Computed values

According to HSE06, N_{C}-V_{C} in 4H-carborundum (4H polytype, charge 0, spin 1/2, on the hexagonal site of C and the quasi-cubic site of C, about Cs symmetry, nucleus: Si with 2 C at 2.01 Å and 3 Si at 2.37 to 2.63 Å, 2.63 Å from the atom with the most spin) has a Voronoi atomic spin population ρ of 0.110 electrons, a s-orbital spin population in the atom's PAW sphere of -0.009 electrons, a PAW-sphere p spin population of the atom of 0.004 electrons and a d-orbital spin population in the atom's PAW sphere of 0.029 electrons.
According to PBEsol ΔSCF on r2SCAN+rVV10 geometries, a surface O atom (bonded to Ti, and to In of the adsorbate; accepting an H bond from O; 0.1 Å below the adsorbate-free surface's top heavy atom) beside the adsorbed product of the step O-H* + InMe3 → O-InMe2* + CH4 on hydroxylated anatase TiO2(001), with 4.7 terminal OH per nm² (coverage 0.78 per nm²) (remark: its lab check passed, but had no case like this; the real surface's full reconstruction is left out; the product may have lower forms) has an O 1s core-electron binding energy (CEBE) from the adsorbate-free substrate's vacuum level on a scale anchored to one measured line of 535.49 eV and an O 1s BE shift from the substrate signal of -0.19 eV.
According to rev-vdW-DF2, Mo((CH3)3CNH)((CH3)3CN)(NH3) adsorbed on Mo/N-terminated β-Mo2N(001) (remark: the program warned about an electronic state) has a sum of net atomic Bader charges over the adsorbate of -0.38 e, a Δφ on adsorption at 1.62 nm² per adsorbate of -1.14 eV and a wavenumber of the stiffest harmonic adsorbate mode of 3427 1/cm.
According to rev-vdW-DF2, a 0°-aligned HfS2-on-ZrS2 heterobilayer in the AbC AbC registry (sites labeled bottom to top, uppercase for anions and lowercase for cations, strained to the same lattice parameter) (remark: not checked against measurements) has a vacuum-aligned VBM (upper-side vacuum) of -6.511 eV and an E_CBM w.r.t. the vacuum above the top surface of -5.495 eV.